formula; space group; method; result; expt.
NiFe2; Fm-3m; revPBE; theoretical energy gap 0.0 eV; -
SnS2; I-42d; PET-OMAD-S+D3(BJ) (machine-learned potential); compression modulus 24 GPa; SnS2 (P-3m1): bulk modulus = 27.9 GPa